crystal, symmetry, theory, "resistivity due to phonon scattering at 77 K, calculated with Ziman's formula [micro-ohm cm]"
MgSb2Sn2, No. 36, "the Boltzmann equation for a metal (r²SCAN, scaled by Ziman's formula, with PBEsol's spin-orbit correction)", 46.10